DFT-r2SCAN predicts that the (100) surface of Al2O3 (P21/c) has a surface energy of 1.58 J/m². Experiment gives Al2O3 (phase not stated) a mean surface energy of 0.905 J/m² (polycrystal).
r2SCAN+D4 gives Fr3SbTe3 (Pnma) a volume of 53.0 Å³ per atom.
DFT-HSE06 gives monoclinic Rb2CeS3 (No. 12) a calculated least direct gap of 2.22 eV.
the study of adsorption in HSE06 (starting from r2SCAN+rVV10's structures) gives the (010) facet of orthorhombic Zn2SnSiN4 (No. 31) an adsorption energy of O by HSE06 of 2.70 eV, an adsorption energy of S by HSE06 of 0.29 eV and an adsorption energy of O less that of S by HSE06 of 2.41 eV.